Computed values

| compound | symmetry | functional | remark | result | measured |
|---|---|---|---|---|---|
| Cs4Cu2BiAs | Amm2 | r2SCAN+rVV10 | - | me* 0.48 m0 | - |
| Sr3Au2As4 | C2/m | r2SCAN+rVV10 | - | stiffness matrix element C46 6.2 GPa | - |
| Na2Tl3Br5 | C2/m | r2SCAN+rVV10 shifted to the HSE06 gap | - | photon energy hν at the 1 per micron onset of direct absorption 3.57 eV; calculated absorption onset relative to the band gap 0.40 eV; photon energy hν at the 10 per micron onset of direct absorption 3.84 eV; α_dir(589 nm) 0.00 per μm; theoretical maximum power conversion efficiency of a 0.5 μm thick solar cell from direct absorption 1.1 % | - |
| Fe6CoGe | R-3m | r²SCAN | - | imaginary part of the dielectric constant due to interband transitions at 3 eV 13; imaginary part of the dielectric constant due to interband transitions at 5 eV 6.4 | - |
| KVO3 | P21/m | r²SCAN | - | formation energy per atom -2.51 eV per atom | KVO3 (orthorhombic, Pbcm): formation enthalpy = -1170 kJ/mol |
| MoCrPd6 | P4/mmm | r²SCAN | - | per-atom electron population of the occupied Mo(4d) states 5.0; DOS-weighted average of E − EF over occupied Mo 4d states -3.12 eV; per-atom electron population of the occupied Cr(3d) states 4.8; DOS-weighted average of E − EF over occupied Cr 3d states -1.58 eV; per-atom electron population of the occupied Pd(4d) states 9.3; DOS-weighted average of E − EF over occupied Pd 4d states -3.18 eV | - |
| Ba3Hf2O5S2 | I4/mmm | r²SCAN | - | K/μ 1.56; longitudinal acoustic velocity 5.12 km/s; shear-wave speed cs 3.01 km/s; average acoustic velocity 3.33 km/s; Debye characteristic temperature 376 K; minimal lattice thermal conductivity (k_min) 0.89 W/mK | - |
| PtCuAu2 | P4/mmm | r²SCAN | - | bulk modulus B 181 GPa | - |
| AgIn6Sn2 | C2/m | r²SCAN | - | reflectance (λ = 450 nm) 83 %; reflectance (λ = 550 nm) 83 %; reflectance (λ = 633 nm) 82 %; reflectance (λ = 650 nm) 82 % | - |
| Mn2Al | Cmcm | r²SCAN | metallic, and in good metals electrons carry most of the heat | K/μ 1.24; longitudinal acoustic velocity 5.27 km/s; shear-wave speed cs 3.29 km/s; average acoustic velocity 3.62 km/s; Debye characteristic temperature 446 K; minimal lattice thermal conductivity (k_min) 1.1 W/mK | - |
| CaY2Mg | P4/mmm | r²SCAN | - | small-sphere absorption in water over the 400–700 nm range 32 μm²/μm³; small-sphere absorption in water over the 700–1350 nm range 6.3 μm²/μm³ | - |
| C15H11ClLiN3O4 | P-1 | r2SCAN+SOC | - | valence-band spin splitting 0.00 meV; linear-in-k valence-band spin-splitting parameter 0.00 eV Å; conduction-electron spin splitting 0.00 meV; spin-splitting parameter α of the conduction band 0.00 eV Å | - |